CuCrP2Se6 [P2_1/c, #14]
functional: r²SCAN+rVV10
volume: 23.0 Å³ per atom

BaCa3Ni4(SO4)8 [C2]
functional: r²SCAN+U
volume: 12.5 Å³ per atom